Computed values

tetragonal Nb4CN2(100) surface (I4/mmm, tetragonal), film 4.4 angstroms in thickness by PET-OMAD-S (machine-learned potential) → surface energy 1.7 J/m²
Al3P2As (P3m1), (11-20) surface, 3.9 Å film by r2SCAN meta-GGA (remark: doubtful: it includes the strain energy of another functional's geometry) → surface energy 0.8 J/m²
monoclinic Al5InP6(010) surface (Cm, monoclinic), film 5.9 angstroms in thickness by PET-OMAD-S+D3(BJ) (machine-learned potential) → surface energy 1.3 J/m²
In2AlNSb2 (I-4m2), (100) surface, 4.1 Å film by PET-OMAD-S (machine-learned potential) → surface energy 0.4 J/m²
rhombohedral ordered Mg0.25Cd0.75Te(11-20) surface (R3m, rhombohedral), film 4.6 angstroms in thickness by DFT (PBEsol) → surface energy 0.3 J/m²
cubic Cu(110) surface (Fm-3m, cubic), film 19.3 angstroms in thickness by DFT (PBE) → surface energy 1.5 J/m² [experimental value: Cu (Fm-3m): mean surface energy 1.7 J/m² (solid-vapor)]
cubic NbC(001) surface, film 13.5 angstroms in thickness by DFT (PBEsol) (remark: doubtful: it includes the strain energy of another functional's geometry) → surface energy 1.6 J/m² [experimental value: NbC (Fm-3m): mean surface energy 2.35 J/m²]
tetragonal Au4NI(100) surface (I-4m2, tetragonal), film 3.6 angstroms in thickness by PET-MAD-S 1.6 (machine-learned potential) → surface energy 0.5 J/m²
hexagonal Gd2O3(0001) surface, film 17.5 angstroms in thickness by SevenNet-0 (machine-learned potential) → surface energy 0.8 J/m²
L12 ScIn3(111) surface, film 10.3 angstroms in thickness by revPBE (remark: doubtful: it includes the strain energy of another functional's geometry) → surface energy 0.4 J/m²
rock-salt ScN (Fm-3m), (001) surface, 15.8 Å film by DFT (PBE) → surface energy 1.2 J/m²
trigonal Ga3P2As(11-20) surface (P3m1, trigonal), film 5.8 angstroms in thickness by MS2 (remark: doubtful: it includes the strain energy of another functional's geometry) → surface energy 0.8 J/m²